Calculated properties

Within r2SCAN+U, Mn₃WO₆ [R3̄, #148] is found to have a net moment of 0.0 μB per atom. HfCuAu [I4mm, #107] was studied in DFT (r2SCAN), where its net moment equals 0.1 μB per atom. Na₂Mn(NH₂)₄ [P2₁/c, #14] was studied in DFT (r2SCAN), where its net moment equals 0.0 μB per atom. La6ZnGa [I4/mmm] was studied in DFT (r2SCAN), where its net moment equals 0.0 μB per atom.